First-principles data

Compound  Case  Method  Remark  q(EF = E_VBM), Si0.75Ge0.25 [e]  Stable charge q at the Si0.75Ge0.25 conduction-band edge Fermi level position [e]
a Si dangling bond (backed by two Si and one O) near the interface of SiO2 on Si0.75Ge0.25(001) strained to Si  0.8 Å into the Si0.75Ge0.25 from interface 2  TASK  one site in one model; shallow levels aren't counted  1  0.00
Si dangling bond (backed by one Ge, one O and one Si) with As in place of the Si near the interface of HfO2/SiO2 on Si0.75Ge0.25(001) strained to Si  0.6 Å into the Si0.75Ge0.25 from interface 1, the upper (001) face of Si0.75Ge0.25 against SiO2  TASK  one site in one model; shallow levels aren't counted  0.00  -1